First-principles data

Calculations on UBr2Cl2 (space group C2/m) with r2SCAN+rVV10 yield a U-projected mean phonon frequency of 101 cm⁻¹, a Br-projected mean phonon frequency of 100 cm⁻¹ and a Cl-projected mean phonon frequency of 174 cm⁻¹. With r2SCAN meta-GGA, we obtain for Cu2ZnGeTe2S2 (space group Fmm2) a phonon band center of 161 cm⁻¹, a θD (from mean phonon frequency) of 310 K, a widest phononic band gap of 28 cm⁻¹, a ZPE of 30.0 meV per atom and a specific heat at constant volume at 298 K of 0.321 kJ/(kg K). Calculations on Y(SeO3)2 (space group No. 14) with r2SCAN meta-GGA yield a phonon band center of 353 cm⁻¹, a θD (from mean phonon frequency) of 677 K, a widest phononic band gap of 143 cm⁻¹, a ZPE of 65.6 meV per atom and a specific heat at constant volume at 298 K of 0.501 kJ/(kg K). With r2SCAN meta-GGA, we obtain for Ag6SbF12 (space group R-3) an Ag-projected mean phonon frequency of 89 cm⁻¹, a Sb-projected mean phonon frequency of 234 cm⁻¹ and a F-projected mean phonon frequency of 248 cm⁻¹. With r2SCAN+U, we obtain for trivanadium pentoxide (space group No. 2) a V-projected mean phonon frequency of 298 cm⁻¹ and an O-projected mean phonon frequency of 444 cm⁻¹. With r2SCAN+rVV10, we obtain for LaBiSe3 (space group P21/m) a La-projected mean phonon frequency of 102 cm⁻¹, a Bi-projected mean phonon frequency of 74 cm⁻¹ and a Se-projected mean phonon frequency of 124 cm⁻¹. Calculations on ThOTe (space group P4/nmm) with r2SCAN+rVV10 yield a Th-projected mean phonon frequency of 108 cm⁻¹, an O-projected mean phonon frequency of 348 cm⁻¹ and a Te-projected mean phonon frequency of 114 cm⁻¹. Calculations on Ca3Mn2Ge3O12 garnet (space group No. 88) with r2SCAN+U yield a Ca-projected mean phonon frequency of 224 cm⁻¹, a Mn-projected mean phonon frequency of 280 cm⁻¹, a Ge-projected mean phonon frequency of 294 cm⁻¹ and an O-projected mean phonon frequency of 452 cm⁻¹. With r2SCAN meta-GGA, we obtain for RbAu(SeO4)2 (space group No. 12) a Rb-projected mean phonon frequency of 69 cm⁻¹, an Au-projected mean phonon frequency of 146 cm⁻¹, a Se-projected mean phonon frequency of 322 cm⁻¹ and an O-projected mean phonon frequency of 446 cm⁻¹. With r2SCAN meta-GGA, we obtain for Rh2(SeO3)3 (space group P63/m) a Rh-projected mean phonon frequency of 244 cm⁻¹, a Se-projected mean phonon frequency of 259 cm⁻¹ and an O-projected mean phonon frequency of 452 cm⁻¹. With r2SCAN meta-GGA, we obtain for lithium iron arsenide (space group No. 129) a Li-projected mean phonon frequency of 268 cm⁻¹, a Fe-projected mean phonon frequency of 196 cm⁻¹ and an As-projected mean phonon frequency of 161 cm⁻¹. With r2SCAN meta-GGA, we obtain for full-Heusler Co2MnSb a Co-projected mean phonon frequency of 202 cm⁻¹, a Mn-projected mean phonon frequency of 203 cm⁻¹ and a Sb-projected mean phonon frequency of 162 cm⁻¹. Calculations on Sr2VO4 (space group No. 14) with r2SCAN+U yield a Sr-projected mean phonon frequency of 134 cm⁻¹, a V-projected mean phonon frequency of 342 cm⁻¹ and an O-projected mean phonon frequency of 373 cm⁻¹. With r2SCAN meta-GGA, we obtain for NiHf2S4 (space group No. 8) a Ni-projected mean phonon frequency of 167 cm⁻¹, a Hf-projected mean phonon frequency of 115 cm⁻¹ and a S-projected mean phonon frequency of 283 cm⁻¹. With r2SCAN+rVV10, we obtain for ordered MgTe0.75Se0.25 (space group No. 160) a Mg-projected mean phonon frequency of 233 cm⁻¹, a Te-projected mean phonon frequency of 94 cm⁻¹ and a Se-projected mean phonon frequency of 123 cm⁻¹. With r2SCAN+rVV10, we obtain for W3MoSe2S6 (space group P3m1) a W-projected mean phonon frequency of 174 cm⁻¹, a Mo-projected mean phonon frequency of 242 cm⁻¹, a Se-projected mean phonon frequency of 209 cm⁻¹ and a S-projected mean phonon frequency of 328 cm⁻¹.